{"formula": "SnTeS₄", "sg": "No. 10", "xc": "rev-vdW-DF2", "volume [Å3/atom]": 23.8}
{"formula": "zirconium(IV) telluride", "sg": "No. 166", "xc": "rev-vdW-DF2", "bulk modulus [GPa]": 26}
{"formula": "calcium manganese chloride CaMnCl₄", "sg": "No. 10", "xc": "MGGAC", "remark": "doubtful", "electron effective mass [mₑ]": 1.79}
{"formula": "Hf₃ZrO₂Te₂", "sg": "No. 156", "case": "on the lattice of Hf3ZrC2Te2", "xc": "MACE-MPA-0 (machine-learned potential)", "bulk modulus [GPa]": 143}
{"formula": "C18H12Br4", "sg": "P-1", "case": "+2.4% biaxial strain in the (001) plane, other dimensions held", "xc": "r2SCAN+D3(BJ)", "remark": "doubtful", "harmonic mean of the directional hole effective masses [mₑ]": 0.634}
{"formula": "Ni-Pt compound Ni₃Pt", "sg": "No. 194", "case": "on the lattice of Ni3Fe", "xc": "PBEsol", "N(E) within ~0.2 eV of E_F [states/eV per atom]": 1.677, "spin polarization near E_F [%]": -64.05, "highest spin moment of any atom [Bohr magnetons]": 0.627, "M_orb for the most magnetic atomic species [Bohr magnetons]": 0.015}
{"formula": "GeC", "sg": "P63/mmc", "xc": "HSE06", "computed band gap [eV]": 1.03}
{"formula": "Ag-Cu-Ni-Bi compound AgCu₄NiBi₂", "sg": "No. 6", "xc": "r²SCAN", "volume [Å3/atom]": 16.5}